Simulation summary

Task: estimate the r2SCAN result for the recoil ejection of Al from the surface of initially adsorbate-free Al(110) slab with O added at an areal density of 2.2 nm⁻² (Al kicked along the outward surface normal, bonded to the surface by 6 Al-Al and 2 Al-O bonds, 1.29 Å beneath the topmost atom, 0.90 nm² supercell, T = 0 K).
Answer: mean length of its Al-Al bonds to the surface before the kick 2.78 Å, mean Al–O anchoring bond length, pre-kick 1.89 Å, Bader charge on the kicked Al atom before the kick 1.41 e, pre-recoil average Bader net charge of the aluminum atoms bonded to it 0.33 e and pre-recoil average Bader net charge of the oxygen atoms bonded to it -1.77 e